r²SCAN run on trigonal InGaAl6N8 in P3m1, trigonal finished: computed largest Eg near the Fermi energy = 1.512 eV, computed HOMO-LUMO energy gap ΔEHL = 1.512 eV
MS0 run on tetragonal CsRbMg2Bi2 in P4mm, tetragonal finished: computed largest Eg near the Fermi energy = 0.639 eV, computed HOMO-LUMO energy gap ΔEHL = 0.639 eV
GGA-PBEsol run on BaMnS2O8 in P321, neutral Li interstitial, 36-atom cell finished: computed largest Eg near the Fermi energy = 2.362 eV, computed HOMO-LUMO energy gap ΔEHL = 0.021 eV
HSE run on trigonal In2AlP2As in P3m1, trigonal, neutral vacant indium site (site 1 of 4), calculated in a cell of 48 atoms (remark: doubtful: the run may have ended in a false, metastable or unconverged electronic or spin state) finished: computed largest Eg near the Fermi energy = 0.885 eV, computed HOMO-LUMO energy gap ΔEHL = 0.000 eV
HSE06+SOC run on low cristobalite (SiO2) finished: computed largest Eg near the Fermi energy = 7.428 eV, computed HOMO-LUMO energy gap ΔEHL = 7.428 eV; vs observed: SiO2 (phase not stated): band gap 9.0 eV (300 K)
HSE run on VMoO5 in P4/n, In substituting for V, 1 in 4 (remark: doubtful) finished: computed largest Eg near the Fermi energy = 1.847 eV; vs observed: undoped VMoO5 (P4/n): optical gap 0.9 eV (direct allowed plot, lower of two edges, photoacoustic spectroscopy)
MGGAC run on orthorhombic InAlBP3 in Pmn21, orthorhombic, indium-site silicon, site fraction 1/4 finished: computed largest Eg near the Fermi energy = 0.638 eV, computed HOMO-LUMO energy gap ΔEHL = 0.000 eV
HSEsol run on AsP5, freestanding sheet finished: computed largest Eg near the Fermi energy = 1.502 eV, computed HOMO-LUMO energy gap ΔEHL = 1.502 eV